DFT-PBEsol gives the (110) facet of Sc5Bi4Se (scandium bismuth selenide) (I4/mmm, No. 139) (11.7 Å film) a surface energy σ of 0.5 J/m^2.
RS-DDH gives V_Sc (q = 0) (site 1 of 4) in Sc5Al3N8 (scandium aluminum nitride) (P4mm, No. 99) (32-atom cell) a calculated energy gap between occupied and unoccupied states of 0.000 eV.
DFT (LDA) gives Y2MnSe4 (I41/amd) a largest atomic spin magnetic moment of 4.684 μ_B.
DFT (r2SCAN) predicts that Ta_V in NiVO4 (nickel vanadium oxide) (Imma, No. 74) (1 in 6) has a total spin magnetic moment of the cell of 6.004 μ_B and a largest atomic spin magnetic moment of 0.883 μ_B.